Q: What does transition-state theory on r²SCAN+rVV10 (no better than guessing on published processes) give for the initial uptake of bis(ethylbenzene)molybdenum with no inhibitor on bare Mo(110) versus amorphous Si2N2O with 1.7 NH2, 3.4 OH and 3.4 NH per nm² (precursor at 10 Pa) (remark: this method missed its lab check on sticking probabilities; first steps on ideal surfaces, not a film's selectivity; one patch of a glass that a learned potential made; the limits are for a further step that takes 1 s or no time; the slab has a lower form; this approach missed its lab check on selectivity; uptake on Mo(110) may be too high; uptake on Si2N2O is rough)?
A: The lower bound on log10(r_uptake on Mo(110) / r_uptake on Si2N2O) at 150 °C is 11.8, the lower bound on log10(r_uptake on Mo(110) / r_uptake on Si2N2O) at 250 °C is 10.7, the lower bound on log10(r_uptake on Mo(110) / r_uptake on Si2N2O) at 350 °C is 9.9, the log10(uptake rate on Mo(110) / uptake rate on Si2N2O) at 150 °C, upper limit is 18.0, the log10(uptake rate on Mo(110) / uptake rate on Si2N2O) at 250 °C, upper limit is 18.2 and the log10(uptake rate on Mo(110) / uptake rate on Si2N2O) at 350 °C, upper limit is 18.3.